Calculated properties

compound	space group	method	shear modulus μ [GPa]	Young modulus [GPa]
orthorhombic Al<sub>4</sub>NiBa	Cmcm	DFT (r2SCAN)	48	114